DFT results

At the RPBE level, Y_Al–V_Al defect complex in Al$_{2}$Y [Fd$\bar{3}$m] (remark: not checked against measurements) shows a binding energy (Al vacancy and Y on Al's site, energy cost of separating the pair) of 0.45 eV.

At the DFT (PBEsol) level, Rh_Si–V_Si defect complex in rhodium monosilicide [Pnma] (remark: not checked against measurements) shows a binding energy (Si vacancy and Rh on Si's site, energy cost of separating the pair) of 0.49 eV.

At the rev-vdW-DF2 level, vacancy–substitutional complex V_S–Ti_Mo in a freestanding 2H-MoS$_{2}$ sheet (remark: not checked against measurements) shows a binding energy (neutral defects, energy cost of separating the pair) of 0.43 eV.

At the rev-vdW-DF2 level, a nearest-neighbor N_S–N_S pair on opposite sides of a free-standing 2H-WS$_{2}$ monolayer (remark: not checked against measurements) shows a binding energy (neutral defects, energy cost of separating the pair) of -0.11 eV.

According to RPBE, Si_Ni–V_Ni defect complex in trinickel silicide [Pm$\bar{3}$m] (remark: not checked against measurements; uses lower magnetic states in which it wasn't relaxed) has a binding energy (Ni vacancy and Si on Ni's site, energy cost of separating the pair) of 0.13 eV.

At the HSE06 hybrid DFT level, a through-layer Se divacancy on neighbouring sites of the two faces of free-standing single-layer 1T-PtSe$_{2}$ (remark: depends on the cell's size; not checked against measurements) shows a binding energy (neutral defects, energy cost of separating the pair) of -0.43 eV.

At the DFT (PBEsol) level, Ir_Al–V_Al defect complex in IrAl [Pm$\bar{3}$m] (remark: not checked against measurements; pairs of vacancies form at almost no cost in this crystal) shows a binding energy (Al vacancy and Ir on Al's site, energy cost of separating the pair) of -0.14 eV.

At the HSE06 hybrid DFT level, Nb on Hf's site beside a vacancy of S in free-standing monolayer 1T-HfS2 (remark: depends on the cell's size; not checked against measurements) shows a binding energy (neutral defects, energy cost of separating the pair) of 1.00 eV.

At the rev-vdW-DF2 level, a vacancy of S beside a vacancy of S across the layer in free-standing monolayer GeS (puckered) (remark: depends on the cell's size; not checked against measurements) shows a binding energy (neutral defects, energy cost of separating the pair) of 0.47 eV.

According to rev-vdW-DF2, a pair of neighboring Te vacancies in the same atomic plane of a freestanding GaTe monolayer (remark: depends on the cell's size; not checked against measurements) has a binding energy (neutral defects, energy cost of separating the pair) of 0.37 eV.

According to HSE06 hybrid DFT, a vacancy of Se beside a vacancy of Se across the layer in free-standing monolayer 1T-HfSe2 (remark: depends on the cell's size; not checked against measurements) has a binding energy (neutral defects, energy cost of separating the pair) of -0.46 eV.

At the DFT (PBEsol) level, paired Pd and Al vacancies in PdAl [P2$_{1}$3] (remark: not checked against measurements) shows a binding energy (Al vacancy and Pd vacancy, energy cost of separating the pair) of 0.23 eV.

According to rev-vdW-DF2, N on Se's site beside a vacancy of Se in the same plane in free-standing monolayer 2H-MoSe2 (remark: not checked against measurements) has a binding energy (neutral defects, energy cost of separating the pair) of 0.08 eV.

According to RPBE, Al_Mo–V_Mo defect complex in Mo$_{3}$Al [Pm$\bar{3}$n] (remark: not checked against measurements) has a binding energy (Mo vacancy and Al on Mo's site, energy cost of separating the pair) of 0.65 eV.

According to rev-vdW-DF2, Ta on Zr's site beside an adatom of H in free-standing monolayer 1T-ZrS2 (remark: not checked against measurements) has a binding energy (neutral defects, energy cost of separating the pair) of -0.03 eV.

At the RPBE level, Rh-Al divacancy in RhAl [Pm-3m] (remark: not checked against measurements) shows a binding energy (Al vacancy and Rh vacancy, energy cost of separating the pair) of -0.20 eV.

According to RPBE, Al on La's site paired with one La vacancy in Al2La [Fd-3m] (remark: not checked against measurements) has a binding energy (La vacancy and Al on La's site, energy cost of separating the pair) of -0.01 eV.

According to r2SCAN meta-GGA, paired Ru and Si vacancies in Ru$_{2}$Si [Pnma] (remark: not checked against measurements; its lowest form is 2 × Ru vacancy plus Ru on Si's site; uses lower magnetic states in which it wasn't relaxed) has a binding energy (2 × Ru vacancy and Ru on Si's site, energy cost of separating the pair) of 0.60 eV.

According to r2SCAN meta-GGA, Sc on Al's site paired with one Al vacancy in Al3Sc [Pm-3m] (remark: not checked against measurements) has a binding energy (Al vacancy and Sc on Al's site, energy cost of separating the pair) of 0.05 eV.

At the rev-vdW-DF2 level, Sn on B's site beside an adatom of H in free-standing monolayer h-BN (remark: depends on the cell's size; not checked against measurements) shows a binding energy (neutral defects, energy cost of separating the pair) of 4.11 eV.

According to RPBE, Mo_Al–V_Al defect complex in Al$_{8}$Mo$_{3}$ [C2/m] (cell with β = 101°) (remark: not checked against measurements) has a binding energy (Al vacancy and Mo on Al's site, energy cost of separating the pair) of 1.16 eV.

According to r2SCAN meta-GGA, paired Ti and Si vacancies in pentatitanium trisilicide [P6$_{3}$/mcm] (remark: not checked against measurements; uses lower magnetic states in which it wasn't relaxed) has a binding energy (Si vacancy and Ti vacancy, energy cost of separating the pair) of 0.48 eV.

At the r2SCAN meta-GGA level, Al_Ni–V_Ni defect complex in Ni$_{5}$Al$_{3}$ [Cmmm] (with the a axis shorter than b) (remark: not checked against measurements) shows a binding energy (Ni vacancy and Al on Ni's site, energy cost of separating the pair) of 0.06 eV.

At the rev-vdW-DF2 level, a vacancy of S beside a vacancy of S in the same plane in free-standing monolayer MoSSe (Janus 2H) (remark: the same atoms are lower as another defect; not checked against measurements) shows a binding energy (neutral defects, energy cost of separating the pair) of 0.04 eV.